Computed values

4H-SiC, Pd atom occupying a Si lattice site, 4H polytype, charge -1, spin 3/2, on the hexagonal site of Si, about C3v symmetry, nucleus: C with 3 Si at 1.83 to 1.84 Å and 1 Pd at 2.09 Å, 2.09 Å from the atom with the most spin by DD-PBE0 on HSE06 geometries => isotropic HFCC for ¹³C 15.6 MHz, dipolar part of the ¹³C hyperfine interaction, (A∥ − A_iso)/2 7.68 MHz, Voronoi spin population of the atom 0.289 electrons
C (Fd-3m), Mg on C's site next to N on C's site, charge 0, spin 1/2, about Cs symmetry, nucleus: C with 4 C at 1.49 to 1.56 Å and 1 Mg at 2.53 Å, 1.49 Å from the atom with the most spin, mean of 2 alike by PBEsol on HSE06 geometries (remark: not a gapped ground state in this method) => isotropic HFCC for ¹³C -9.63 MHz, dipolar part of the ¹³C hyperfine interaction, (A∥ − A_iso)/2 1.93 MHz, Voronoi spin population of the atom 0.011 electrons